## monoclinic zirconium(IV) oxide, platinum substitutional on zirconium (PtZr), charge +2, spin 1, about C1 symmetry, nucleus: O with 1 Pt at 1.95 Å and 3 Zr at 2.27 to 2.65 Å, 3.02 Å from the atom with the most spin
HSE06 results
remark: a lower, rearranged state exists
integrated p spin density inside the atomic PAW sphere: 0.230 electrons

## monoclinic hafnium(IV) oxide [No. 14], fluorine–sulfur defect pair (Fᵢ–S_{O}), charge 0, spin 1/2, on the O site with 3 Hf at a mean 2.08 Å, about C1 symmetry, nucleus: O with 3 Hf at 2.11 to 2.14 Å and 1 S at 2.24 Å, 2.24 Å from the atom with the most spin
HSE06 results
remark: this charge is never the stable one
integrated p spin density inside the atomic PAW sphere: 0.218 electrons

## α-Al2O3 [R-3c], Ga on Al's site next to interstitial Cu, charge +2, spin 1/2, about C1 symmetry, nucleus: O with 4 Al at 1.90 to 2.10 Å and 1 Cu at 2.00 Å, 2.0 Å from the atom with the most spin
HSE06 results
integrated p spin density inside the atomic PAW sphere: 0.036 electrons

## alpha-quartz silicon(IV) oxide, hafnium–arsenic defect pair (HfSi–AsSi), charge 0, spin 1/2, about C1 symmetry, nucleus: O with 1 Si at 1.63 Å and 1 As at 1.75 Å, 1.75 Å from the atom with the most spin
HSE06 results
remark: this charge is never the stable one
integrated p spin density inside the atomic PAW sphere: 0.043 electrons

## wurtzite gallium mononitride [No. 186], gold at an interstitial site (Auᵢ), charge 0, spin 1/2, about C1 symmetry, nucleus: N with 4 Ga at 1.90 to 1.96 Å, 1.9 Å from the atom with the most spin
HSE06 results
integrated p spin density inside the atomic PAW sphere: 0.044 electrons